Simulation summary

Q: What does r²SCAN+rVV10 give for a film of Pmn2₁ WTe₂(001) on P6₃mc AlN(112̄0), fit 3 (remark: this method failed a lab check: work of separation)?
A: The interfacial work of separation is 0.346 J/m^2.

Q: What does r²SCAN+rVV10 give for I4/mmm SnF4(001) on F-43m AlAs(110), fit 2?
A: The interfacial work of separation is 1.01 J/m^2, the closest atomic contact across the interface is 1.67 Å and the interface dipole is 1.86 eV.